Computed values

DFT-PBEsol gives intermetallic W₃Ni (Pm-3m) a density ρ of 17.61 g cm⁻³, a mean NN distance of 2.730 Å, a unit cell dimension a of 3.861 Å and a mean distance d_avg of the 12 nearest atoms from the W site of 2.730 Å.